Calculated properties

Compound; Symmetry; Case; Functional; Remark; Result
HfSe2; Pca21; -; HSE06; -; electron effective mass 0.85 mₑ
FePtPdNi; I-4m2, no. 119; -; SevenNet-l3i5 (machine-learned potential); without LO-TO splitting; maximum zone-center phonon frequency (no LO-TO splitting) 222 cm-1
Sr2FePtO6; R-3, no. 148; -; r²SCAN; -; "DOS near E_F (about ±0.2 eV) 0.368 states/eV per atom; spin polarization near E_F -59.22 %; maximum site-projected spin moment 3.979 μB"
Ru4Rh3Co; Pm, no. 6; +1.6% biaxial strain in the (001) plane; GGA-PBEsol; -; "lattice constant a 4.704 Å; cell parameter along the b axis 2.715 Å; unit-cell parameter c 8.370 Å; mass density 11.99 g/cm^3; average nearest-neighbor distance ⟨d_NN⟩ 2.590 Å; shortest center-to-vertex distance in the Co coordination polyhedron 2.565 Å"
CsTlCu2Br4; I222; -; HSE06; doubtful: it relaxed to a cell whose proportions differ from the given one's by over 8%; calculated E_gap 4.18 eV
CoNi5Ir; I4mm, no. 107; -; PET-OMat-S (machine-learned potential); -; lowest zone-centre optic mode frequency (negative when imaginary) 79.67 cm-1
SbSeBr; P3m1; P3m1 order with 12% unlike pairs; LDA; -; DOS near E_F (about ±0.4 eV) 0.394 states/eV per atom
ZnCdMnNbO6; P1, no. 1; spins alternating (100) planes; HSE06; doubtful: it includes the strain energy of another functional's geometry; energy relative to the FM-initialized state -0.24 meV per Mn atom